Simulation summary

Within r2SCAN shifted to the HSE06 gap, ScY₂Rb₃O₆ in #12 is found to have a refractive index at long wavelengths of 1.84, an electronic permittivity of 3.40, a refractive index at 589 nm of 1.87, a birefringence at long wavelengths of 0.062, a birefringence at 589 nm of 0.066 and a Abbe number of 41.